formula; space group; system; theory; remark; result
CsScMnBr6; #149; -; PBEsol+DMFT; -; "highest long-lived on-site d-electron moment in the paramagnetic (PM) phase 4.874 μ_B; largest instantaneous d-shell moment m_inst 4.887 μ_B"
CoTi2Te4; #12; -; PBEsol+DMFT; -; "highest long-lived on-site d-electron moment in the paramagnetic (PM) phase 0.774 μ_B; largest instantaneous d-shell moment m_inst 1.639 μ_B; quasiparticle mass renormalisation 1.890"
NbO2 (niobium dioxide); #42; -; PBEsol+DMFT; -; "highest long-lived on-site d-electron moment in the paramagnetic (PM) phase 0.197 μ_B; largest instantaneous d-shell moment m_inst 1.478 μ_B; quasiparticle mass renormalisation 1.172"
TiTa2CrN4; #160; -; PBEsol+DMFT; -; "highest long-lived on-site d-electron moment in the paramagnetic (PM) phase 1.882 μ_B; largest instantaneous d-shell moment m_inst 2.441 μ_B"
NaCrO2; C2/m; -; PBEsol+DMFT; -; "highest long-lived on-site d-electron moment in the paramagnetic (PM) phase 2.908 μ_B; largest instantaneous d-shell moment m_inst 3.051 μ_B"
Mo2AsN; Pmm2; -; PBEsol+DMFT; -; "highest long-lived on-site d-electron moment in the paramagnetic (PM) phase 0.165 μ_B; largest instantaneous d-shell moment m_inst 1.768 μ_B; quasiparticle mass renormalisation 1.146"
CaCo2O3; #65; -; PBEsol+DMFT; -; "highest long-lived on-site d-electron moment in the paramagnetic (PM) phase 2.841 μ_B; largest instantaneous d-shell moment m_inst 2.882 μ_B"
Ba4CuAgIn2O8; #139; -; PBEsol+DMFT; -; "highest long-lived on-site d-electron moment in the paramagnetic (PM) phase 0.003 μ_B; largest instantaneous d-shell moment m_inst 0.358 μ_B; quasiparticle mass renormalisation 1.000"
NbPt4Se8Te2; #156; -; PBEsol+DMFT; -; "highest long-lived on-site d-electron moment in the paramagnetic (PM) phase 0.361 μ_B; largest instantaneous d-shell moment m_inst 1.788 μ_B; quasiparticle mass renormalisation 1.153"
MgNi2O3; #71; -; PBEsol+DMFT; not the ground state; "highest long-lived on-site d-electron moment in the paramagnetic (PM) phase 1.885 μ_B; largest instantaneous d-shell moment m_inst 1.914 μ_B"
ZrMoCrN3; #44; -; PBEsol+DMFT; -; "highest long-lived on-site d-electron moment in the paramagnetic (PM) phase 0.576 μ_B; largest instantaneous d-shell moment m_inst 2.006 μ_B; quasiparticle mass renormalisation 1.373"
Mn3Fe3Co2Ni2; #99; -1.5% biaxial strain in the (001) plane; PBEsol+DMFT; -; "highest long-lived on-site d-electron moment in the paramagnetic (PM) phase 1.597 μ_B; largest instantaneous d-shell moment m_inst 2.364 μ_B; quasiparticle mass renormalisation 2.398"
FeAlGe; #62; -; PBEsol+DMFT; -; "highest long-lived on-site d-electron moment in the paramagnetic (PM) phase 0.823 μ_B; largest instantaneous d-shell moment m_inst 1.795 μ_B; quasiparticle mass renormalisation 2.841"
V5Mn6Si; Cmmm; -; PBEsol+DMFT; -; "highest long-lived on-site d-electron moment in the paramagnetic (PM) phase 0.383 μ_B; largest instantaneous d-shell moment m_inst 2.050 μ_B; quasiparticle mass renormalisation 1.503"
CuFeBi; P4/nmm; -; PBEsol+DMFT; -; "highest long-lived on-site d-electron moment in the paramagnetic (PM) phase 2.001 μ_B; largest instantaneous d-shell moment m_inst 2.415 μ_B"
Fe3GaN; #63; +1.5% biaxial strain in the (001) plane, other dimensions held; PBEsol+DMFT; -; "highest long-lived on-site d-electron moment in the paramagnetic (PM) phase 1.793 μ_B; largest instantaneous d-shell moment m_inst 2.339 μ_B; quasiparticle mass renormalisation 3.759"